Rh3Pd3SbAs2 (P-62m) was studied in r²SCAN, where its magnetic moment equals 0.00 μB per atom.
Co8PdPt (P4/m) was studied in r²SCAN, where its volume equals 11.8 Å³ per atom.
Mg3MnN (Pm-3m) was studied in r²SCAN, where its magnetic moment equals 0.82 μB per atom.
Mn8FeH (I4/mmm) was studied in r²SCAN, where its magnetic moment equals 0.00 μB per atom.
Within r2SCAN+rVV10, Cs3IO(IO3)2 (P1) is found to have a volume of 22.5 Å³ per atom.
Within r²SCAN, Ca4Pd3Si13 (P4mm) is found to have a density of 3.95 g/cm³, a cohesive energy of 4.47 eV/atom and a states at Fermi level of 0.23 per eV per atom.
LiCoGeO4 (Imma) was studied in r2SCAN+U, where its density equals 5.16 g/cm³ and its energy above competing phases equals -53 meV/atom.
Within a learned potential, which relaxed it where DFT didn't, Sr4Co4O11 (R-3m) is found to have a volume, as a learned potential alone relaxes it of 12.53 Å³ per atom, a formation energy, as a learned potential alone relaxes it of -2.005 eV per atom and an energy above rivals, as a learned potential alone relaxes it of 116 meV per atom.
Ra2BiPaO6 (C2/m) was studied in r²SCAN, where its density equals 9.10 g/cm³, its energy above competing phases equals -11 meV/atom and its cohesive energy equals 5.78 eV/atom.
Mn4Rh5As (P4/m) was studied in r²SCAN, where its volume equals 14.1 Å³ per atom.
L12 Ni3Ga was studied in r2SCAN+rVV10, where its formation energy equals -0.29 eV per atom.
HfCu2Si2 (I4/mmm) was studied in r²SCAN, where its shear modulus equals 71.2 GPa and its Young's modulus equals 186 GPa.
Within r²SCAN, Li4RhH5 (I4/mmm) is found to have a Bader charge of H of -0.62 e.
Within PBE0, Rb2NaInF6 (P-3m1) is found to have a calculated band gap of 8.03 eV.
Within HSE06, scheelite-type KIO4 is found to have a calculated least direct gap of 4.45 eV.
Cs2AgAuCl6 (C222_1) was studied in r2SCAN+rVV10, where its calculated band gap equals 1.83 eV.
Within r²SCAN, CsTlTa2S6 (P3m1) is found to have a formation energy of -1.12 eV per atom.
Within r²SCAN, Gd4In2O9 (C2/m) is found to have a magnetic moment of 0.00 μB per atom.
K2NiH4 (I4/mmm) was studied in r²SCAN, where its density equals 1.94 g/cm³, its energy above competing phases equals 6 meV/atom and its cohesive energy equals 2.50 eV/atom.
K3FeF6 (Fm-3m) was studied in r2SCAN+U, where its density equals 2.81 g/cm³ and its energy above competing phases equals 34 meV/atom.
ZrBe2 (P6/mmm) was studied in PBE, where its formation energy equals -0.17 eV per atom.
SrRhAl4Si2 (P4/mmm) (spin-restricted) was studied in PBE, where its density equals 3.95 g/cm³, its cohesive energy equals 4.30 eV/atom and its states at Fermi level equals 0.21 per eV per atom.
Within HSE06, CsBaAuC4 (I4mm) is found to have a calculated band gap of 3.17 eV.
Rb2ScTiCl6 (P-3m1) was studied in r2SCAN+U, where its calculated band gap equals 0.26 eV.
Li4Ba3As4 (Immm) was studied in r²SCAN, where its volume equals 24.4 Å³ per atom.
KAgPdF6 (I-4) was studied in HSE06, where its calculated band gap equals 1.87 eV.
Within r2SCAN+U+rVV10, BaSrMnGaO5 (Cm) is found to have a formation energy of -2.60 eV per atom.
RbLaHf2O6 (R3) was studied in HSEsol, where its calculated band gap equals 5.55 eV.
wurtzite CdS (P63mc) was studied in HSEsol, where its magnetic moment equals 0.00 μB per atom.
SiNBr (Pca2_1) (start: r²SCAN) was studied in G0W0 from r2SCAN, where its least direct gap by G0W0 from r2SCAN equals 7.16 eV and its excess of the least direct gap over the band gap by G0W0 from r2SCAN equals 0.00 eV.
BaSnS3 (Pnma) was studied in r²SCAN, where its volume equals 24.9 Å³ per atom.
MnMoF6 (R-3) was studied in r²SCAN, where its volume equals 14.0 Å³ per atom.